DFT results

| crystal | system | method | remark | result |
|---|---|---|---|---|
| 3C-gallium monophosphide | palladium incorporated on the gallium sublattice, charge state 0, total spin 3/2, approximate point group Td (-43m) | DD-PBE0 on HSE06 geometries | the ground state is unsure | total spin-up minus spin-down population of the Ga atoms 0.35 electrons; total spin-up minus spin-down population of the P atoms 1.79 electrons; total spin-up minus spin-down population of the Pd atoms 0.86 electrons |
| monoclinic gallium sesquioxide | potassium incorporated on the gallium sublattice, +2 charge state, total spin 2, Ga site with 4 bonds to O averaging 1.84 Å, approximate point group C1 | DD-PBE0 on HSE06 geometries | a lower, rearranged state exists; the ground state is unsure | total spin-up minus spin-down population of the Ga atoms -0.08 electrons; total spin-up minus spin-down population of the K atoms 0.08 electrons; total spin-up minus spin-down population of the O atoms 4.00 electrons |